Calculated properties

Within HSE06+D3, a sheet of Mg2SeI2 in R-3m (2 layers) is found to have a mean electron mass of 0.30 m_e.
Within DFT-LDA, Ru2Co3Mn in Amm2, no. 38 is found to have a density of states within about 0.4 eV of the Fermi level of 1.266 states/eV per atom.
Within r2SCAN+SOC, a (100) slab of CuAgMg in P4/nmm, no. 129 (7.6 Å film) is found to have a surface energy of 1.2 J/m2.
Within DFT-LDA, a Cl_S center in MnS in I-4m2, no. 119 (1 in 16) (remark: doubtful) is found to have a net spin moment of the cell of 0.001 μB and a largest spin moment on one atom of 4.290 μB.
Within r²SCAN, a (11-20) slab of Ni2PdCo in P-6m2, no. 187 (5.1 Å film) (remark: doubtful: it includes the strain energy of another functional's geometry) is found to have a surface energy of 2.0 J/m2.
P substituting for S (3-fold site) in Tl2Cu2ZrS4 in P-1 (1 in 12) was studied in MACE-MPA-0 (machine-learned potential), where its substitution energy equals 1.4 eV.
A V_Sn⁰ center in SnTiMg2 in P4/mmm, no. 123 (32-atom cell) was studied in GGA-PBEsol, where its density of states within about 0.4 eV of the Fermi level equals 0.666 states/eV per atom.
Within GGA-PBEsol, Mg2HgZnS4 in I-42m is found to have an elastic Debye temperature of 265.4 K.
Within DFT-LDA, Ag2Ba2AsSb in P-6m2, no. 187 is found to have a calculated band gap of 0.0 eV.
Within r²SCAN, MgBaPH in P4/nmm, no. 129 is found to have a volume of 22 Å³/atom.
Within GGA-PBEsol, SnAg2Ba5 in Fmmm, no. 69 is found to have a density of states within about 0.4 eV of the Fermi level of 0.958 states/eV per atom.
A Vac_S⁰ center (site 6 of 7) in V2Mo2S7Te in P3m1, no. 156 (36-atom cell) was studied in PBEsol+DMFT, where its largest lasting moment of a d shell in the paramagnet equals 0.612 μB and its largest instantaneous moment of a d shell equals 1.862 μB.
An Ir_Ta⁰ center in Ir2Ta2La in I4/mmm, no. 139 (25-atom cell, from the pure elements) was studied in r²SCAN, where its defect formation energy equals 0.7 eV.
Mg substituting for Ag in LaAgCdP2 in P3m1 (1 in 9) was studied in r²SCAN, where its lattice constant a equals 4.298 Å, its lattice constant c equals 7.053 Å, its mean distance from the doped site to its 7 nearest neighbours equals 2.820 Å and its change in volume per atom equals 0.132 %.
Within HSE, Cd2MgTe3 in Cc, no. 9 is found to have a hole mass (harmonic mean over directions) of 0.299 m_e.
In3AuTi4 in P4/mmm, no. 123 was studied in DFT-LDA (remark: doubtful: it includes the strain energy of another functional's geometry), where its energy of formation equals -0.3 eV/atom.